compound & space group & method & electronic DOS in a window of about ±0.2 eV centered on the Fermi energy [states/eV per atom] & average electron speed at the Fermi level [10⁵ m/s] \\
\hline
fluorite-type platinum dialuminide & #225 & TM & 0.396 & 9.882 \\